{"formula": "Co2Cu7Sn3", "sg": "P3m1", "xc": "TM", "density of states within about 0.4 eV of the Fermi energy [states/eV per atom]": 0.506, "near-E_F spin polarization [%]": -33.03, "max. atomic spin moment m_s [Bohr magnetons]": 0.918}
{"formula": "InMn3Pt4", "sg": "I4/mmm", "xc": "PBEsol+DMFT", "remark": "not the ground state", "maximum dynamically screened moment of a d shell in the paramagnetic state [Bohr magnetons]": 3.897, "largest instantaneous d-shell magnetic moment [Bohr magnetons]": 3.996}
{"formula": "Ir5MnV2", "sg": "Amm2", "xc": "r2SCAN", "remark": "doubtful", "volume per atom [Å³/atom]": 13.8}
{"formula": "BaPbZr2O6", "sg": "Pmm2", "xc": "SevenNet-l3i5 (machine-learned potential)", "bulk modulus K [GPa]": 125}